[r2SCAN ΔSCF] a-InGaZnO₄ at a low density of 5.24 g/cm³, In atom (with a share of the trapped electrons; neighbours O at 2.08, 2.16 and 2.22 Å; nearest metal In at 2.86 Å; 2.65 Å from the defect) at interstitial H (charge -1; as a hydroxyl; nearest metals Zn at 2.4 Å, In at 2.6 Å, In at 3.0 Å, Ga at 3.2 Å and Ga at 3.2 Å) (remark: not checked against measurements; a learned potential made the glass; metals trap two of the electrons, and in HSE06 such forms are almost never as stable as charge +1; includes a lasting rearrangement of the glass; without the cell's charged background, about 0.2 eV higher per unit of positive charge): In 3d chemical shift in binding energy, referenced to the average of all In sites in the defect-free film = 0.20 eV